First-principles data

Formula, Space group, System, Functional, Remark, Result, experimental value
monoclinic HfO2, P21/c, at 2 GPa, HSE06, -, computed band gap 5.7 eV, "HfO2 (monoclinic, P21/c) at ambient pressure: band gap 6.0 eV (approximate)"
HfMgPtZn, "F-43m, No. 216", "ε_biax = +1.5% in the (001) plane, all other strains zero", r2SCAN, without LO-TO splitting, highest zone-center phonon frequency 262 cm⁻¹, -
spinel copper(II) gallate, "Fd-3m, No. 227", -, HLE17, -, density of states within about 0.4 eV of the Fermi level 0.421 states/eV per atom; spin polarisation near the Fermi level -95.34 %; largest spin moment on one atom 0.553 μB, -
Be2Si2As3P, C2, -, LDA, -, hole mass (harmonic mean over directions) 0.259 m_e; energy of mixing from BeSiP2 and BeSiAs2 in the I-42d structure 3.494 meV/atom, -
AgLuMgPd, "F-43m, No. 216", -, HSE06, doubtful: it includes the strain energy of another functional's geometry, formation energy -0.6 eV per atom, -
FrLuSe2, "R-3m, No. 166", "ε_biax = +1.6% in the (10-10) plane, all other strains zero", HSE06, -, computed smallest direct gap 2.567 eV, -
V2IrRh5, I4/mmm, -, r²SCAN+rVV10, doubtful: it includes the strain energy of another functional's geometry, formation energy -0.4 eV per atom, -
Ga2SiTe, "I-42d, No. 122", +1% uniaxial strain parallel to [001], GLLB-SC, -, computed smallest direct gap 1.616 eV, -
CaNiP2Pd, "I-4m2, No. 119", +1.2% uniaxial strain parallel to [001], HSE06, -, lowest optical phonon at the zone centre (negative if imaginary) 97.32 cm⁻¹, -
Cd2Te3Zn, "P3m1, No. 156", -, PBEsol, -, lowest optical phonon at the zone centre (negative if imaginary) 26.85 cm⁻¹, -
C4Si3Ti, "Pmm2, No. 25", "ε_biax = +1% in the (001) plane, all other strains zero", r2SCAN, without LO-TO splitting, highest zone-center phonon frequency 829 cm⁻¹, -
AlP3, "R-3m, No. 166", -, PET-MAD-S 1.6 (machine-learned potential), -, bulk modulus 81 GPa, -
barium hexafluorostannate (BaSnF6), "Fm-3m, No. 225", under biaxial strain of -0.8% in the (001) plane, r2SCAN, -, "energy relative to the unstrained cell 1.166 meV/atom; mean in-plane stress, positive in tension -1.019 GPa", -
AgIn2Sn, "Cm, No. 8", -, HSE06, -, computed band gap 0.0 eV, -
Pb4SnSe2Te3, R3m, -, PBEsol, doubtful: the gap is so narrow that the bands may be inverted, mean electron effective mass 0.11 electron masses, -
HfPd2Zr, "Pmmm, No. 47", -, HISS, -, volume 19 Å³ per atom, -